m-HfO₂(1̄11) chlorinated to 9.2 Cl per nm², ligand transfer Cl* + Hdmae → dmae* + HCl (dmae = 2-dimethylaminoethoxide), which hands dmae to a top Hf atom (originally bonded to 4 O and 3 Cl), surface unit cell of 1.31 nm² by r2SCAN+rVV10 (remark: includes the strain of a crowded layer) → Bader charge of the reacting Hf atom at the transition state 2.66 e, Bader charge of the reacting Cl atom at the transition state -0.55 e, Bader charge of the reacting H atom at the transition state 0.47 e, Bader charge of the reacting O atom at the transition state -1.18 e